## Sc9C2Bi3 in P-3m1, #164
r²SCAN results
average Bader volume per Sc atom: 13.9 Å^3
average Bader volume per C atom: 18.2 Å^3
average Bader volume per Bi atom: 41.1 Å^3